According to r²SCAN+rVV10, polar orthorhombic (Pca21) Hf0.5Zr0.5O2 with Y on 12.5% of the cation sites and compensating vacancies on 3.12% of the O sites (stress-free, one quasi-random Hf14Zr14Y4O62 cell, lowest unconstrained path found for polarization reversal in 32 formula units) has a V‡ per cation site of 34.40 Å3 and a calculated bandgap (at the transition state) of 4.26 eV.